* ScPtPd₂ (P4/mmm, #123), under 10 GPa pressure: DFT (r2SCAN) mean density of states in a window of roughly ±0.2 eV centred on E_F 0.658 states/eV per atom, average Fermi velocity 4.040 10⁵ m/s
* Ca₃Ag₂Ge (P4/mmm, #123): r2SCAN+SOC mean density of states in a window of roughly ±0.2 eV centred on E_F 0.465 states/eV per atom
* Ti₆GaN (R-3, #148): WC mean density of states in a window of roughly ±0.2 eV centred on E_F 0.994 states/eV per atom
* HfTiIr₄Zn₂ (P4/mmm, #123): DFT (LDA) mean density of states in a window of roughly ±0.2 eV centred on E_F 0.126 states/eV per atom